[HSE06 hybrid DFT] an O vacancy with added NH near the interface of orthorhombic Hf0.5Zr0.5O2(100) on amorphous SiO2, 0.3 Å into the orthorhombic Hf0.5Zr0.5O2 from interface 1 (remark: one site in one model; this method missed its lab check): isotropic 91Zr hyperfine parameter at the most spin-polarized atom in charge state -1 = 110.0 MHz
[HSE06 hybrid DFT] O vacancy in the vicinity of the a-SiO2/a-ZrO2 interface, a-ZrO2 side, 5.7 Å from interface 2, site with 3 Zr nearest neighbors (remark: one site in one model; this method missed its lab check): isotropic 91Zr hyperfine parameter at the most spin-polarized atom in charge state +1 = -211.8 MHz